Computed values

[DFT-PBEsol] BaSrCuO3 in Imm2, no. 44: unit-cell parameter a = 3.661 Å, b lattice parameter = 4.028 Å, cell length c = 12.74 Å, mass density = 5.946 g/cm^3, avg. NN distance rNN = 2.150 Å, shortest interatomic distance d_min = 1.898 Å
[DFT-PBEsol] ordered ScIn0.5Ga0.5O3 in P-3m1, no. 164, neutral copper interstitial defect (Cu(i)), 30-atom cell: maximum host-atom displacement Δr_max = 0.811 Å
[SevenNet-l3i5 (machine-learned potential)] ordered Hf0.5Zr0.5C in R-3m, no. 166, titanium substitutional on hafnium (Ti(Hf)), 1 in 7: substitution energy E_sub = 0.55 eV
[DFT-PBE] PrRu3C2 in P6/mmm, no. 191: net magnetic moment μ = 0.30 Bohr magnetons per atom
[DFT-PBEsol] WO2 in Cmcm, no. 63, neutral oxygen-site vacancy (V(O)), 24-atom cell (remark: doubtful: the average over energy may be far from the value at the Fermi level itself, and can even change the other way): density of states N(E) averaged over approximately EF ± 0.4 eV = 0.695 states/eV per atom
[PBE0@PBE] PbTe, nanosheet: calculated band gap Eg = 2.24 eV
[DFT-PBEsol] Ga4AlAs5 in I-4, neutral Al-on-Ga antisite, 30-atom cell: avg. 1NN radial relaxation around the defect (+ outward, − inward) = -0.005 Å, maximum host-atom displacement Δr_max = 0.005 Å
[PET-MAD-S 1.6 (machine-learned potential)] NbMo in Cmm2, no. 35: formation energy per atom = -0.04 eV per atom